First-principles data

| compound | symmetry | case | method | remark | result |
|---|---|---|---|---|---|
| organosilicate glass (SiCOH) with CH3/Si = 1 (Si22C22O33H66 model) | - | reaction Si-CH3 + H2O → Si-OH + CH4 of one molecule with one Si-CH3 bond, attack on Si bonded to 2 O and 2 C, cleaving one 1.85 Å bond to C that carries 3 H and 1 Si, at 111°, 111° and 113° to that bond, site chosen for low TS energy | r²SCAN on r²SCAN+rVV10 geometries | not checked against measurements; the glass is a bond-switching model | energy of the molecule beside the bond before it reacts (relative to the free gas and the empty glass) -0.32 eV |
| Al-terminated L12 Al3Sc(100) under a thin melt-quenched Al2O3 layer | - | areal atomic density of layer 49 nm⁻², 2 samples averaged, 134 Å² periodic surface cell | LAK + Boltzmann transport | the same calculation in r2SCAN missed its lab check on pure metals; a learned potential made the layer | diffuseness 1 - p of electron scattering (share of drift momentum lost, 0 if specular) 0.795; added resistivity times thickness per surface of a thick film 21.37 μΩ cm nm |
| reaction Mo((CH3)3CN)2(N(CH3)2)2* → Mo((CH3)3CN)(N(CH3)2)2* + (CH3)3CN* on Mo(110) precovered with 4.6 H per nm² | - | A = 1.75 nm² | rev-vdW-DF2 | this method missed its lab check on clean surfaces' barriers | activation barrier from the adsorbed reactant 0.51 eV; energy of the transition state relative to the gas-phase reactant -4.09 eV; energy of the transition state less that on the clean surface, both relative to the gas 0.13 eV |
| reaction Sc(CH3C(O)CHC(CH2)O)(acac)2* → Sc(acac)2* + CH3C(O)CHC(CH2)O* on Al/Sc-terminated Al3Sc(111) | - | acac: acetylacetonate | optB88-vdW//rev-vdW-DF2 | the same calculation in rev-vdW-DF2 missed its lab check | activation barrier from the adsorbed reactant 0.69 eV |
| a-Al2O3 (7.2 OH/nm²) | - | reaction O-[C4H12NSi]* + Ru(EtCp)2 → O-Ru(EtCp)* + [C4H12NSi]EtCp (Ru(EtCp)2 = bis(ethylcyclopentadienyl)ruthenium) at a full inhibitor layer of bis(dimethylamino)dimethylsilane (bound by SiMe2(NMe2)2 + H* → SiC4H12N* + C2H7N; 1.8 per nm²), less one molecule per cell,, supercell area of 1.11 nm² | ωB97M-V//r²SCAN+rVV10 | not checked against measurements; one patch of a glass that a learned potential made; the slab has a lower form | reaction energy (from the separated reactants to the adsorbed products) 3.10 eV; reaction energy (from the separated reactants to the separated products) 4.04 eV |
| gaseous Al(OMe)2 | - | name: dimethoxoaluminium | PBE0-D3(BJ)//ωB97X-D3(BJ) | not checked against measurements | vertical ionization energy 8.16 eV; adiabatic ionization energy 6.95 eV; vertical electron affinity 0.99 eV; adiabatic electron affinity 1.41 eV; anion vertical detachment energy 1.77 eV |
| the gas-phase dissociative electron attachment e⁻ + HO2 → O2 + H⁻ | - | parent molecule: hydroperoxyl radical | B2GP-PLYP-D3(BJ)//ωB97X-D3(BJ) | not checked against measurements | thermochemical threshold energy at 0 K 1.35 eV |
| zinc-blende InP | F-43m, #216 | Au(In) center, spin-polarized, total moment 3 μB at charge state +1 and 2 μB at charge state 0 | DD-r²SCAN | the spin is unsure | mass-weighted displacement ΔQ between the charge states (+1/0) 2.99 amu^½ Å; largest displacement of an atom between the charge states (+1/0) 0.13 Å |
| CH2NC(ads) → CH2(ads) + CN(ads) on mixed-terminated (Co/Si) CoSi(100) | - | - | harmonic transition-state theory on optB88-vdW//rev-vdW-DF2 | the same calculation in rev-vdW-DF2 missed its lab check on barriers | log10 of the forward rate constant in s⁻¹ (200 °C) 3.3; log10 of the forward rate constant in s⁻¹ (300 °C) 5.1; log10 of the forward rate constant in s⁻¹ (400 °C) 6.3; log10 of the backward rate constant in s⁻¹ (300 °C, per site at unit coverages) 4.4 |
| gaseous AlMe(NHtBu) | - | name: (tert-butylamido)(methyl)aluminium | ωB97M-V without VV10//ωB97X-D3(BJ) | - | dipole moment 0.76 D |
| reaction Rh(C2H4)2(Cp)* → Rh(cyclo[CCHCHCHCH])(C2H4)2* + H* on Rh(111) precovered with 5.7 NH per nm² | - | A = 1.57 nm² | rev-vdW-DF2 | this method missed its lab check on clean surfaces' barriers | activation barrier from the adsorbed reactant 0.83 eV |
| the gas-phase dissociation c-C4F8O⁺ → C4F7O⁺ (SMILES F[C]1OC(F)(F)C(F)(F)C1(F)F) + F | - | parent molecule: octafluorotetrahydrofuran | ωB97M-V//ωB97X-D3(BJ) | not checked against measurements | dissociation energy at 0 K 1.63 eV |
| interstitial O2 molecule in amorphous In-Ga-Zn oxide (In:Ga:Zn = 1:1:4) | - | at a site beside a void where it rests at charge 0 as a triplet O2 molecule, with O bonded to Zn at 2.41 Å, and O bonded to Zn at 2.22 Å | r2SCAN | a learned potential made the glass; not checked against measurements, and a related check on crystals missed; one site in one model | transition level below conduction band (0/-2) 0.16 eV; transition level below conduction band (0/-1) 0.52 eV; transition level below conduction band (-1/-2) -0.21 eV |
| low-density non-crystalline InGaZnO4 (mass density 5.53 g/cm³) | - | In atom (neighbours O at 2.10, 2.11, 2.12, 2.14 and 2.23 Å; nearest metal Ga at 2.94 Å; 2.54 Å from the defect) at an O vacancy (charge +1; the missing O was bonded to 2 In, 1 Ga and 1 Zn; nearest metals Ga at 1.7 Å, Zn at 2.0 Å, In at 2.5 Å, In at 2.9 Å and Ga at 3.2 Å) | r2SCAN | a learned potential made the glass; this form is never the stable one in HSE06 | net s spin on the atom (in its PAW sphere) 0.003 electrons; net p spin on the atom (in its PAW sphere) 0.002 electrons; net d spin on the atom (in its PAW sphere) 0.004 electrons |
| (10-11)[1-210] symmetric tilt GB in hcp Re | - | - | PBEsol + SOC + Landauer transport | the same calculation in r2SCAN missed its lab check | specific resistance 0.776 fΩ m²; mean electron reflection probability 43.1 %; Landauer conductance per area 0.5547 ×10¹⁵ S/m² |
| α-quartz SiO2 | P3221, #154 | (N(O) + Cu(i)) complex, charge +1, spin 1/2, about C1 symmetry, nucleus: Cu with 1 N at 1.82 Å and 3 O at 1.93 to 2.31 Å, part of the defect and with the most spin | r²SCAN on HSE06 geometries | transition-metal guests' couplings missed their lab check; much of the isotropic part may be the PAW potential's error; the orbital term is left out, and may be large | isotropic ⁶³Cu hyperfine coupling a 637 MHz |